r2SCAN predicts that the (10-11) surface of V4GaAlN2 (P-6m2) (ending in V over N) has a work function of 3.59 eV.
HSE06 gives the C_Si-N_i complex in 4H-SiC (remark: the host may rearrange around C_Si–N_i(+3); C_Si–N_i can rearrange into a lower defect; N_i can rearrange into a lower defect) a pair binding energy for Fermi level at the valence band maximum (energy cost of separating the pair) of 3.60 eV.
r2SCAN with HSE06 band edges gives N on Te's site in Zn5TeSe4 (I-4m2) (in the growth that favours it most) an E_form at the VBM (q = 0) of 2.42 eV and an E_form at the VBM (q = -1) of 2.51 eV.
r2SCAN gives a half-Heusler GdPtSb(100) slab (outermost layer half a plane of Pt, subsurface GdSb, from the bulk band edges) a conduction band minimum below the vacuum level of 3.51 eV.
r2SCAN+rVV10 gives GaSiTe (R-3m) an electron affinity EEA of the free-standing monolayer of 3.66 eV, an out-of-plane distance between a layer's outermost nuclei of 8.08 Å, a lattice strain on going from bulk to free-standing monolayer of 0.0 %, an interlayer d-spacing of the bulk of 11.62 Å and a closest atomic contact between neighboring layers of 4.22 Å.
r2SCAN+rVV10 with HSE06 band edges gives V_S in Sb2SeS2 (R-3m, no. 166) (in the growth that favours it most) (remark: further charges may be stable) an E_form at the VBM (q = +2) of -1.22 eV and an E_form at the VBM (q = 0) of 0.34 eV.
r2SCAN predicts that a Heusler Fe2TiSn(100) slab (Fm-3m, no. 225) (outermost layer half a plane of Fe, subsurface TiSn) has a work function of 3.92 eV.
r2SCAN with HSE06 band edges gives V_O in Ca2ZrO4 (Pbam, no. 55) (site 4g at 0.23 0.04 0, in the growth that favours it most) (remark: further charges may be stable) an E_form at the VBM (q = +2) of -6.03 eV, an E_form at the VBM (q = +1) of -2.84 eV and an E_form at the VBM (q = 0) of 1.30 eV.
r2SCAN gives a neutral In vacancy in Pd5InAs (P4/mmm) (In-rich) an unrelaxed formation energy E_f of 3.34 eV and a change in total magnetic moment of 0.0 μ_B.
HSE06 predicts that a SrMgAsF(102) slab (P4/nmm, no. 129) (outermost layer MgF, subsurface As, from the bulk band edges) has a conduction band minimum below the vacuum level of 2.15 eV.
r2SCAN with HSE06 band edges predicts that Sn_In in Sc3InS6 (R3, no. 146) has a zero-phonon line energy E_ZPL for capture of a hole by the defect with charge 0 of 1.59 eV, a Franck-Condon shift dFC for capture of a hole by a center of charge 0 of 0.36 eV, an average vibrational quantum for hole capture by a center of charge 0 of 36 meV, a Huang–Rhys factor (lower bound) for hole capture in the 0 charge state of 10.1, a classical activation energy for non-radiative capture of a hole by the defect with charge 0 of 1.06 eV and a luminescence peak if a centre of charge 0 captures a hole radiatively of 1.23 eV.
r2SCAN+rVV10 with HSE06 band edges gives In_Sn in CaSn2F6 (P-1, no. 2) (site 2i at 0.49 0.24 0.13) a zero-phonon line (ZPL) for electron capture at q = 0 of 2.53 eV, a dFC (electron capture, initial charge state 0) of 1.23 eV, a ⟨ħω⟩ (e⁻ capture, initial q = 0) of 38 meV, a Huang–Rhys factor S (lower bound, electron capture, q = 0) of 32.4, a classical barrier for nonradiative electron capture in the 0 charge state of 0.35 eV and an Eem (radiative e⁻ capture, initial charge 0) of 1.30 eV.
r2SCAN with HSE06 band edges predicts that H_i in RbIn5S8 (C2/m, no. 12) (remark: further charges may be stable) has an unpaired electron count at charge +1 of 0.00 and an unpaired electron count at charge 0 of 1.
r2SCAN+U predicts that the (20-1) surface of PbFe2(AsO4)2(OH)2 (C2/m) (ending in half a plane of PbFe2 over 2 O, from the bulk band edges) has an ionization potential of 7.32 eV.
r2SCAN with HSE06 band edges gives interstitial Mg in Mg2HfO4 (C2/m) (in the growth that favours it most) a formation energy ΔEf with the Fermi level at the center of the bandgap of -1.80 eV.
r2SCAN predicts that a Li2U3O7(PO4)2(103) slab (I4_1/amd, no. 141) (outermost layer O, subsurface Li, UO3 (out of U2O5), O, P, O, UO2 (out of U2O5), O, OP and UO4) has a specific surface energy of 0.64 J/m².